1. hexagonal Co (space group No. 194), (0001) cleavage through a layer of substitutional Ta on Co sites, 4.78 Ta atoms/nm² (1 per 4 primitive surface cells), charge-neutral supercell, cleaved between atomic layers 1.98 Å apart: RPBE on rescaled PBEsol geometries (remark: not checked against measurements) W_sep(with Ta) − W_sep(pure) per Ta atom for rigid cleavage 0.16 eV, peak tensile stress in unrelaxed cleavage, approximated by the stress at PBEsol's peak-stress opening 29.0 GPa, peak traction change Δσ_max/σ_max,0 relative to the pure crystal (estimated at the PBEsol peak opening) 0.4 %